Calculated properties

Crystal & Symmetry & System & Functional & Remark & Result \\
\hline
zinc-blende indium(III) arsenide & - & iron replacing indium (Fe_{In}), neutral, 5 unpaired electrons, 1e20 defects/cm³ & PBEsol (partly with r2SCAN force constants) + T-matrix and Boltzmann transport & the same calculation in r2SCAN missed its lab check; leaves out scattering by the defect's spin or reorientation; the host's gap nearly or wholly closes in this functional & phonon thermal conductivity at 300 K with the defect's mass mismatch but unchanged force constants 18.1 W/mK; lattice thermal conductivity at 300 K with defect scattering from force-constant changes only 16.7 W/mK \\
zinc-blende carborundum & - & germanium replacing silicon (Ge_{Si}), neutral, 1e20 defects/cm³ & HSE06 (partly with r2SCAN force constants) + T-matrix and Boltzmann transport & the same calculation in r2SCAN missed its lab check; may not be converged in the phonon mesh & lattice thermal conductivity κL at 300 K for a boundary mean free path of 20 nm 32.2 W/mK; lattice thermal conductivity κL at 300 K for a boundary mean free path of 100 nm 73.7 W/mK; lattice thermal conductivity κL at 300 K for a boundary mean free path of 1000 nm 132 W/mK \\
wurtzite aluminium nitride & - & sulfur replacing nitrogen (S_{N}), charge +1, no free-carrier scattering, 1e20 defects/cm³, averaged over directions & HSE06 (partly with r2SCAN force constants) + T-matrix and Boltzmann transport & the same calculation in r2SCAN missed its lab check on dopants that give free carriers & phonon thermal conductivity at 300 K with the defect's mass mismatch but unchanged force constants 285 W/mK \\
β-trisilicon tetranitride & - & calcium replacing silicon (Ca_{Si}), charge -2, no free-carrier scattering, averaged over directions & HSE06 (partly with r2SCAN force constants) + T-matrix and Boltzmann transport & the same calculation in r2SCAN missed its lab check on dopants that give free carriers; the defect's scattering is probably a little low; this method makes the pure crystal's conductivity far too high & kL (300 K, defect conc. 1e17 cm⁻³) 203 W/mK; phonon thermal conductivity at 300 K and a defect density of 1 × 10¹⁸ cm⁻³ 193 W/mK; phononic thermal conductivity at 300 K with 1 × 10¹⁹ defects per cubic centimetre 139 W/mK; κph (T = 300 K, N_def = 1 × 10²⁰ cm⁻³) 56.6 W/mK \\
ZnInGaO₄ (IGZO) & R3m, no. 160 & germanium replacing gallium (Ge_{Ga}), ordered model, charge +1, no free-carrier scattering, averaged over directions & r2SCAN + T-matrix and Boltzmann transport & this method missed its lab check on dopants that give free carriers; the defect's scattering is probably a little low; the real, disordered material conducts heat much less well & kL (300 K, defect conc. 1e17 cm⁻³) 24.8 W/mK; phonon thermal conductivity at 300 K and a defect density of 1 × 10¹⁸ cm⁻³ 24.8 W/mK; phononic thermal conductivity at 300 K with 1 × 10¹⁹ defects per cubic centimetre 24.7 W/mK; κph (T = 300 K, N_def = 1 × 10²⁰ cm⁻³) 24.3 W/mK; lattice thermal conductivity at 300 K for a defect concentration of 1 × 10²¹ cm⁻³ 21.3 W/mK \\
c-boron monoarsenide & - & iron replacing boron (Fe_{B}), charge +1, no free-carrier scattering, 1e20 defects/cm³ & r2SCAN + T-matrix and Boltzmann transport & this method missed its lab check on dopants that give free carriers & lattice thermal conductivity κL at 300 K for a boundary mean free path of 20 nm 18.7 W/mK; lattice thermal conductivity κL at 300 K for a boundary mean free path of 100 nm 50.4 W/mK; lattice thermal conductivity κL at 300 K for a boundary mean free path of 1000 nm 101 W/mK \\
wurtzite gallium(III) nitride & P6₃mc, no. 186 & fluorine in an interstitial position (Fᵢ), charge -1, no free-carrier scattering, 1e20 defects/cm³, averaged over directions & r2SCAN + T-matrix and Boltzmann transport & this method missed its lab check on dopants that give free carriers; the defect's scattering is probably a little low & κ_lat at 300 K with defect-induced IFC changes alone (defect mass set to zero) 167 W/mK \\
zinc-blende indium(III) phosphide & - & antimony replacing phosphorus (Sb_{P}), neutral & HSE06 (partly with r2SCAN force constants) + T-matrix and Boltzmann transport & the same calculation in r2SCAN missed its lab check & kL (300 K, defect conc. 1e17 cm⁻³) 71.3 W/mK; phonon thermal conductivity at 300 K and a defect density of 1 × 10¹⁸ cm⁻³ 68.2 W/mK; phononic thermal conductivity at 300 K with 1 × 10¹⁹ defects per cubic centimetre 53.7 W/mK; κph (T = 300 K, N_def = 1 × 10²⁰ cm⁻³) 31.6 W/mK; lattice thermal conductivity at 300 K for a defect concentration of 1 × 10²¹ cm⁻³ 15.1 W/mK \\
wurtzite beryllia & - & phosphorus replacing oxygen (P_{O}), charge -1, no free-carrier scattering, 1e20 defects/cm³, averaged over directions & r2SCAN + T-matrix and Boltzmann transport & this method missed its lab check on dopants that give free carriers; the defect's scattering is probably a little low; the change in the bonds probably reaches beyond the atoms calculated & lattice thermal conductivity κL at 300 K for a boundary mean free path of 20 nm 41.5 W/mK; lattice thermal conductivity κL at 300 K for a boundary mean free path of 100 nm 85.9 W/mK; lattice thermal conductivity κL at 300 K for a boundary mean free path of 1000 nm 138 W/mK \\
elemental silicon-I & - & substitutional indium (In_{Si}), charge -1, no free-carrier scattering & HSE06 (partly with r2SCAN force constants) + T-matrix and Boltzmann transport & the same calculation in r2SCAN missed its lab check on dopants that give free carriers & kL (300 K, defect conc. 1e17 cm⁻³) 173 W/mK; phonon thermal conductivity at 300 K and a defect density of 1 × 10¹⁸ cm⁻³ 166 W/mK; phononic thermal conductivity at 300 K with 1 × 10¹⁹ defects per cubic centimetre 138 W/mK; κph (T = 300 K, N_def = 1 × 10²⁰ cm⁻³) 76.1 W/mK; lattice thermal conductivity at 300 K for a defect concentration of 1 × 10²¹ cm⁻³ 26.2 W/mK \\
zinc-blende GaP & F-43m & Cu on Ga's site, charge -2, no free-carrier scattering & r2SCAN + T-matrix and Boltzmann transport & this method missed its lab check on dopants that give free carriers; the defect's scattering is probably a little low; the change in the bonds probably reaches beyond the atoms calculated & kL (300 K, defect conc. 1e17 cm⁻³) 104 W/mK; phonon thermal conductivity at 300 K and a defect density of 1 × 10¹⁸ cm⁻³ 104 W/mK; phononic thermal conductivity at 300 K with 1 × 10¹⁹ defects per cubic centimetre 101 W/mK; κph (T = 300 K, N_def = 1 × 10²⁰ cm⁻³) 84.2 W/mK; lattice thermal conductivity at 300 K for a defect concentration of 1 × 10²¹ cm⁻³ 43.0 W/mK \\
bixbyite In2O3 & Ia-3 & interstitial As, charge +3, no free-carrier scattering & r2SCAN + T-matrix and Boltzmann transport & this method missed its lab check on dopants that give free carriers; the defect's scattering is probably a little low; rough, as it's largely extrapolated to long waves; rough, as an atom is too loosely held to be harmonic & lattice thermal conductivity at 300 K for a defect concentration of 1 × 10²¹ cm⁻³ 1.90 W/mK \\
zinc-blende Ge₀.₅Si₀.₅ & - & calcium replacing silicon (Ca_{Si}), ordered model, neutral, Ca relaxed off the site & PBEsol (partly with r2SCAN force constants) + T-matrix and Boltzmann transport & the same calculation in r2SCAN missed its lab check; rough, as its electronic state depends on the k-points; the real, disordered material conducts heat much less well; rough, as an atom is too loosely held to be harmonic; rough, as it relaxed to another structure than r2SCAN's; that move may be an artifact of one k-point; rough, as its distortion may be an artifact of one k-point; sensitive to a small gap between the defect's levels & kL (300 K, defect conc. 1e17 cm⁻³) 106 W/mK; phonon thermal conductivity at 300 K and a defect density of 1 × 10¹⁸ cm⁻³ 90.2 W/mK; phononic thermal conductivity at 300 K with 1 × 10¹⁹ defects per cubic centimetre 53.8 W/mK; κph (T = 300 K, N_def = 1 × 10²⁰ cm⁻³) 19.9 W/mK \\
zinc-blende GaAs & F-43m & La on Ga's site, neutral, La relaxed off the site, 1e20 defects/cm³ & HSE06 (partly with r2SCAN force constants) + T-matrix and Boltzmann transport & the same calculation in r2SCAN missed its lab check; from a small supercell, whose images affect the defect strongly; rough, as an atom is too loosely held to be harmonic & lattice thermal conductivity κL at 300 K for a boundary mean free path of 20 nm 5.07 W/mK; lattice thermal conductivity κL at 300 K for a boundary mean free path of 100 nm 8.88 W/mK; lattice thermal conductivity κL at 300 K for a boundary mean free path of 1000 nm 12.8 W/mK \\
C (carbon) & Fd3̄m, no. 227 & fluorine in an interstitial position (Fᵢ), neutral, 1 unpaired electron & r2SCAN + T-matrix and Boltzmann transport & this method missed its lab check; leaves out scattering by the defect's spin or reorientation; rough, as an atom is too loosely held to be harmonic & kL (300 K, defect conc. 1e17 cm⁻³) 2310 W/mK; phonon thermal conductivity at 300 K and a defect density of 1 × 10¹⁸ cm⁻³ 2200 W/mK; phononic thermal conductivity at 300 K with 1 × 10¹⁹ defects per cubic centimetre 1790 W/mK; κph (T = 300 K, N_def = 1 × 10²⁰ cm⁻³) 828 W/mK; lattice thermal conductivity at 300 K for a defect concentration of 1 × 10²¹ cm⁻³ 204 W/mK \\
monoclinic ZrO2 & P21/c & Ga on Zr's site, charge -1, no free-carrier scattering, 1e20 defects/cm³, axes a < b < c & r2SCAN + T-matrix and Boltzmann transport & this method missed its lab check on dopants that give free carriers; the defect's scattering is probably a little low; the host's anharmonic force constants fit less well than usual & lattice contribution to the thermal conductivity parallel to a at 300 K 9.25 W/mK; lattice thermal conductivity along the b axis at 300 K 10.6 W/mK; lattice thermal conductivity κL along c* at 300 K 8.28 W/mK \\
monoclinic hafnium dioxide & P2₁/c, no. 14 & aluminum replacing hafnium (Al_{Hf}), charge -1, no free-carrier scattering, 1e20 defects/cm³, axes a < b < c & PBEsol (partly with r2SCAN force constants) + T-matrix and Boltzmann transport & the same calculation in r2SCAN missed its lab check on dopants that give free carriers; the defect's scattering is probably a little low; the host's anharmonic force constants fit less well than usual & lattice contribution to the thermal conductivity parallel to a at 300 K 11.1 W/mK; lattice thermal conductivity along the b axis at 300 K 12.7 W/mK; lattice thermal conductivity κL along c* at 300 K 9.74 W/mK \\
β-Ga2O3 & C2/m & vacancy on Ga's site, octahedral Ga site, charge -3, no free-carrier scattering, 1e20 defects/cm³, axes b < c < a & HSE06 (partly with r2SCAN force constants) + T-matrix and Boltzmann transport & the same calculation in r2SCAN missed its lab check on dopants that give free carriers; the defect's scattering is probably a little low; a lower structure may have been missed; this charge state may not be the stable one & lattice contribution to the thermal conductivity parallel to a at 300 K 9.57 W/mK; lattice thermal conductivity along the b axis at 300 K 14.4 W/mK; lattice thermal conductivity κL along c* at 300 K 13.2 W/mK \\
wurtzite zinc(II) oxide & - & antimony replacing zinc (Sb_{Zn}), charge +3, no free-carrier scattering, 1e20 defects/cm³ & r2SCAN + T-matrix and Boltzmann transport & this method missed its lab check on dopants that give free carriers; the defect's scattering is probably a little low; the change in the bonds probably reaches beyond the atoms calculated & lattice thermal conductivity perpendicular to the c axis at 300 K 23.2 W/mK; κL ∥ c at 300 K 22.4 W/mK \\
zinc-blende BP & F-43m & In on B's site, neutral & HSE06 (partly with r2SCAN force constants) + T-matrix and Boltzmann transport & the same calculation in r2SCAN missed its lab check; from a small supercell, whose images affect the defect strongly & kL (300 K, defect conc. 1e17 cm⁻³) 528 W/mK; phonon thermal conductivity at 300 K and a defect density of 1 × 10¹⁸ cm⁻³ 491 W/mK; phononic thermal conductivity at 300 K with 1 × 10¹⁹ defects per cubic centimetre 357 W/mK; κph (T = 300 K, N_def = 1 × 10²⁰ cm⁻³) 146 W/mK \\
rutile stannic oxide & - & tin vacancies, charge -4, no free-carrier scattering, 1e20 defects/cm³, averaged over directions & PBEsol (partly with r2SCAN force constants) + T-matrix and Boltzmann transport & the same calculation in r2SCAN missed its lab check on dopants that give free carriers; the defect's scattering is probably a little low; the change in the bonds probably reaches beyond the atoms calculated; a lower structure may have been missed; this charge state may not be the stable one & lattice thermal conductivity κL at 300 K for a boundary mean free path of 20 nm 7.37 W/mK; lattice thermal conductivity κL at 300 K for a boundary mean free path of 100 nm 11.1 W/mK; lattice thermal conductivity κL at 300 K for a boundary mean free path of 1000 nm 15.5 W/mK \\
alpha-aluminium oxide & - & cobalt replacing aluminum (Co_{Al}), charge -1, 3 unpaired electrons, no free-carrier scattering, 1e20 defects/cm³, averaged over directions & r2SCAN + T-matrix and Boltzmann transport & this method missed its lab check on dopants that give free carriers; leaves out scattering by the defect's spin or reorientation & phonon thermal conductivity at 300 K with the defect's mass mismatch but unchanged force constants 36.0 W/mK \\
rutile GeO2 & P42/mnm & averaged over directions & r2SCAN + Boltzmann transport (3- and 4-phonon scattering) & not checked against measurements & isotopically pure lattice thermal conductivity at 300 K 56.9 W/mK \\
MgO & Fm-3m & N on O's site, charge -1, no free-carrier scattering, 1e20 defects/cm³ & HSE06 (partly with r2SCAN force constants) + T-matrix and Boltzmann transport & the same calculation in r2SCAN missed its lab check on dopants that give free carriers; the defect's scattering is probably a little low & lattice thermal conductivity at 300 K with defect scattering from force-constant changes only 51.9 W/mK \\
BN & F-43m & Si on N's site, charge +2, 3 unpaired electrons, no free-carrier scattering, 1e20 defects/cm³ & PBEsol (partly with r2SCAN force constants) + T-matrix and Boltzmann transport & the same calculation in r2SCAN missed its lab check on dopants that give free carriers; the defect's scattering is probably a little low; leaves out scattering by the defect's spin or reorientation; from a small supercell, whose images affect the defect strongly & lattice thermal conductivity κL at 300 K for a boundary mean free path of 20 nm 55.3 W/mK; lattice thermal conductivity κL at 300 K for a boundary mean free path of 100 nm 132 W/mK; lattice thermal conductivity κL at 300 K for a boundary mean free path of 1000 nm 251 W/mK \\
B3 aluminium arsenide & - & silicon replacing arsenic (Si_{As}), charge -1, no free-carrier scattering & HSE06 (partly with r2SCAN force constants) + T-matrix and Boltzmann transport & the same calculation in r2SCAN missed its lab check on dopants that give free carriers; the defect's scattering is probably a little low & kL (300 K, defect conc. 1e17 cm⁻³) 100 W/mK; phonon thermal conductivity at 300 K and a defect density of 1 × 10¹⁸ cm⁻³ 99.3 W/mK; phononic thermal conductivity at 300 K with 1 × 10¹⁹ defects per cubic centimetre 92.9 W/mK; κph (T = 300 K, N_def = 1 × 10²⁰ cm⁻³) 64.8 W/mK; lattice thermal conductivity at 300 K for a defect concentration of 1 × 10²¹ cm⁻³ 26.8 W/mK \\
diamond-cubic germanium & - & substitutional boron (B_{Ge}), charge -1, no free-carrier scattering & HSE06 (partly with r2SCAN force constants) + T-matrix and Boltzmann transport & the same calculation in r2SCAN missed its lab check on dopants that give free carriers; from a small supercell, whose images affect the defect strongly & kL (300 K, defect conc. 1e17 cm⁻³) 66.5 W/mK; phonon thermal conductivity at 300 K and a defect density of 1 × 10¹⁸ cm⁻³ 66.2 W/mK; phononic thermal conductivity at 300 K with 1 × 10¹⁹ defects per cubic centimetre 64.0 W/mK; κph (T = 300 K, N_def = 1 × 10²⁰ cm⁻³) 52.3 W/mK; lattice thermal conductivity at 300 K for a defect concentration of 1 × 10²¹ cm⁻³ 28.8 W/mK \\
zinc-blende gallium(III) antimonide & F4̄3m, no. 216 & hydrogen replacing antimony (H_{Sb}), charge -2, H relaxed off the site, like an interstitial beside a vacancy, no free-carrier scattering & HSE06 (partly with r2SCAN force constants) + T-matrix and Boltzmann transport & the same calculation in r2SCAN missed its lab check on dopants that give free carriers; the defect's scattering is probably a little low; from a small supercell, whose images affect the defect strongly; rough, as an atom is too loosely held to be harmonic & kL (300 K, defect conc. 1e17 cm⁻³) 40.1 W/mK; phonon thermal conductivity at 300 K and a defect density of 1 × 10¹⁸ cm⁻³ 35.4 W/mK; phononic thermal conductivity at 300 K with 1 × 10¹⁹ defects per cubic centimetre 22.5 W/mK; κph (T = 300 K, N_def = 1 × 10²⁰ cm⁻³) 9.14 W/mK \\